{"compound": "In3AlSb4", "space_group": "Pmm2", "system": "+1.5% biaxial strain in the (100) plane", "method": "DFT-PBEsol", "average volume per atom [Å³/atom]": 33.5}